Computed values

| Crystal | Symmetry | Method | Result |
|---|---|---|---|
| RbLiFe2Br8 | C2/m | r2SCAN+U+rVV10 | convex hull distance ΔE_hull 35 meV per atom; crystallographic density D_x 3.62 g/cm3 |
| Li2Cr2SnO6 | Cmce | r2SCAN+U | ⟨q_Bader⟩(Li) 0.91 e; ⟨q_Bader⟩(Cr) 1.82 e; ⟨q_Bader⟩(Sn) 2.51 e; ⟨q_Bader⟩(O) -1.33 e |
| MgSnF6 | P312 | r2SCAN | effective hole mass parallel to the ab plane 8.6 mₑ; m_h* (∥ c) 13 mₑ |
| Sr2Pt4InAs3 | P-4m2 | r2SCAN | plasma energy ħω_p 4.16 eV; root-mean-square Fermi velocity 4.89 ×10⁵ m/s; ρλ 14.8 ×10⁻¹⁶ Ω m²; min. plasma freq. 3.01 eV; maximum plasma energy ħω_p 4.63 eV; ρ_0λ along the best axis 12.3 ×10⁻¹⁶ Ω m² |
| Ca2FeNi3Ge4 | P-4m2 | r2SCAN | n(Fe 3d) per atom summed over filled states 6.7; occupied Fe 3d band centre relative to E_F -2.74 eV; n(Ni 3d) per atom summed over filled states 8.9; occupied Ni 3d band centre relative to E_F -2.03 eV; n(Ge 4s) per atom summed over filled states 1.5; occupied Ge 4s band centre relative to E_F -8.92 eV |
| SrPF | Cmcm | r2SCAN | interband imaginary permittivity ε″ at 0.5 eV 36; interband imaginary permittivity ε″ at 0.75 eV 6.4; interband imaginary permittivity ε″ at 1 eV 2.2; interband imaginary permittivity ε″ at 1.25 eV 1.0; interband imaginary permittivity ε″ at 1.5 eV 0.55; interband imaginary permittivity ε″ at 2 eV 0.22 |
| MoAt3 | P6_3/mcm | r2SCAN+rVV10 | formation energy from the elements -0.13 eV atom⁻¹ |
| Pd3PtSi2 | Pmc21 | r2SCAN | CIELAB lightness L* 79; a* -3; b* 5; C* (CIELAB color) 5 |
| Y9In3O2 | P-3m1 | r2SCAN | saturation magnetisation μ_0M_s 0.11 T; spin polarization ratio at the Fermi level 15 % |
| PbSiO3 | P2/c | r2SCAN | ⟨q_Bader⟩(Pb) 1.43 e; ⟨q_Bader⟩(Si) 3.32 e; ⟨q_Bader⟩(O) -1.59 e |
| Ag14AuBi | Amm2 | r2SCAN | resistivity–mean free path product along the worst axis 15.5 ×10⁻¹⁶ Ω m² |
| La3Rh4Ga2Si2 | Immm | r2SCAN | plasma energy ħω_p 3.34 eV; root-mean-square Fermi velocity 3.86 ×10⁵ m/s; ρλ 18.4 ×10⁻¹⁶ Ω m²; min. plasma freq. 2.58 eV; maximum plasma energy ħω_p 3.75 eV; ρ_0λ along the best axis 14.5 ×10⁻¹⁶ Ω m² |
| SrLa3Ti4O12 | P1 | r2SCAN+U | Pugh's ratio B/G 2.12; compressional wave velocity 6.79 km s⁻¹; transverse speed of sound 3.65 km s⁻¹; Debye velocity 4.08 km s⁻¹; Debye temp. 524 K; κ_min 1.5 W m-1 K-1 |
| SrPuF5 | C2/c | r2SCAN | m_e*[100] 5.5 mₑ |
| Ni2Pt | I41/amd | r2SCAN | plasma energy ħω_p 5.59 eV; root-mean-square Fermi velocity 3.47 ×10⁵ m/s; ρλ 7.30 ×10⁻¹⁶ Ω m²; min. plasma freq. 5.33 eV; maximum plasma energy ħω_p 5.72 eV; ρ_0λ along the best axis 6.87 ×10⁻¹⁶ Ω m² |
| beta-ZnB4O7 | - | HSE06 | calculated VBM–CBM gap 7.74 eV |